| crystal | symmetry | case | method | result |
|---|---|---|---|---|
| HfNbNi2 | P4/mmm | - | DFT (PBEsol) | volume 14.7 Å³ per atom |
| ZnCdS₂ | P3m1 | -2.4% biaxial strain in the (10-10) plane | DFT (r2SCAN) | electron effective mass 0.18 electron masses |